DFT results

Compound	Symmetry	Method	DOS within ~0.2 eV of E<sub>F</sub> [states/eV per atom]
Ti<sub>2</sub>Ta<sub>3</sub>V<sub>3</sub>	Immm	LDA	1.590
PtPd3Ge4	Pm	LDA	0.271